Calculated properties

We ran OFR2 on Nb2RuMo2 [I4/mmm, tetragonal] and found that its density of states within about 0.2 eV of the Fermi level is 0.783 states/eV per atom.
We ran r2SCAN-L on In2NSb [Pmc21, orthorhombic] and found that its density of states within about 0.2 eV of the Fermi level is 0.208 states/eV per atom.